Simulation summary

Q: What does r2SCAN give for LuMn<sub>2</sub> (Cmcm, #63)?
A: The Fermi-level DOS projected onto Lu 5d orbitals (per eV per Lu atom) is 0.76, the Fermi-level DOS projected onto Lu 4f orbitals (per eV per Lu atom) is 0.004 and the Fermi-level DOS projected onto Mn 3d orbitals (per eV per Mn atom) is 0.48.

Task: estimate the r2SCAN result for Mg<sub>2</sub>Au<sub>2</sub>Al (P4/mbm, #127).
Answer: Fermi-level DOS projected onto Au 5d orbitals (per eV per Au atom) 0.068 and Fermi-level DOS projected onto Al 3p orbitals (per eV per Al atom) 0.61